Calculated properties

Ag2HgSiS2Se2 [Fmm2] by DFT-r2SCAN → volume per atom 24 A^3/atom